Calculated properties

Task: estimate the rev-vdW-DF2 result for the elementary step HfF3* → HfF2* + F* on the Si-terminated (210) surface of HfSi (cell with b < c < a).
Answer: Hf-F bond length in the transition state (breaking bond) 2.77 Å, transition-state imaginary-mode wavenumber with immobile slab atoms, sign dropped 64 cm^-1, q_Bader(ads) at the TS -0.48 e and ΔE_ZPE‡ for the forward reaction -0.01 eV